First-principles data

| Compound | Case | Functional | Remark | O 1s core ionization energy (relative to the vacuum level of the surface with no adsorbate, calibrated using one experimental peak) [eV] | Oxygen 1s core-electron binding energy shift (ΔCEBE) from the same level in the substrate [eV] |
|---|---|---|---|---|---|
| low-cristobalite SiO₂ (101) facet terminated by single silanols at 4.9/nm² | surface O atom (bonded to H and Si, and to Hf of the adsorbate; level with the adsorbate-free surface's top heavy atom) beside the adsorbed product of the step O-Hf(OMe)3* + H2O → O-Hf(OH)(OMe)2* + MeOH (earlier: Hf(OMe)4 monomer binds at O-H and loses OMe as MeOH), 0.61 nm⁻² coverage | PBEsol ΔSCF on r2SCAN+rVV10 geometries | its lab check passed, but had no case like this; the product may have lower forms | 539.48 | 1.54 |